DFT results

At the DFT (PBEsol) level, NpSbTe in P4/nmm shows an energy of formation of -0.45 eV/atom.
At the rVV10 level, nickel ditelluride in Cmcm shows an energy of formation of -0.13 eV/atom. Experimentally, NiTe2 (P-3m1) has a formation enthalpy of -21 kcal/mol (298 K).
According to HSE06 hybrid DFT, HfZnLaAs3 in P21/m (remark: doubtful: it includes the strain energy of another functional's geometry) has an energy of formation of -1.10 eV/atom.
At the DFT (PBEsol) level, In3Co4Y2 in P-3m1 shows an energy of formation of -0.12 eV/atom.
According to DFT-LDA, PoCl2 in Fm-3m has an energy of formation of -0.30 eV/atom.
At the vdW-DF-cx level, Au5W in Cmmm (remark: doubtful: it includes the strain energy of another functional's geometry) shows an energy of formation of 0.35 eV/atom.
According to MACE-MPA-0 (machine-learned potential), AuMoZr2 in P4/mmm has an energy of formation of -0.32 eV/atom.
According to LAK, Al3CuPtRh in Pmm2 (remark: doubtful: it includes the strain energy of another functional's geometry) has an energy of formation of -0.29 eV/atom.
According to DFT-LDA, GaSc3 in Immm (remark: doubtful: it includes the strain energy of another functional's geometry) has an energy of formation of -0.34 eV/atom.
According to DFT (PBEsol), Ir5CrSc6 in Immm has an energy of formation of -0.81 eV/atom.
At the optPBE-vdW level, AgNiRhMo in P4mm (remark: doubtful: it includes the strain energy of another functional's geometry) shows an energy of formation of 0.24 eV/atom.
At the r2SCAN meta-GGA level, MnAg5 in Amm2 (remark: not the ground state) shows an energy of formation of 0.04 eV/atom.
According to r2SCAN meta-GGA, GaMnInCl6 in P312 (FM ordering) (remark: doubtful: it includes the strain energy of another functional's geometry) has an energy of formation of -1.31 eV/atom.
According to DFT (PBEsol), CrV2P6 in P6/mmm has an energy of formation of 0.19 eV/atom.
According to MACE-MPA-0 (machine-learned potential), FePtPdTe6 in P312 has an energy of formation of -0.30 eV/atom.
At the optB88-vdW level, Hf2SnSSe5 in Cm (remark: doubtful: it includes the strain energy of another functional's geometry) shows an energy of formation of -1.10 eV/atom.